InTeY3 (P21/m) | r2SCAN+rVV10 | formation energy -0.85 eV per atom
Ni3Cu3Zn2 (Pmmm) | DFT (r2SCAN) | formation energy -0.11 eV per atom
Cu2P2Zr (Cmcm) | DFT (r2SCAN) | formation energy -0.70 eV per atom
Br2Cu3O6Se2 (C2/m) | r2SCAN+rVV10 | formation energy -0.74 eV per atom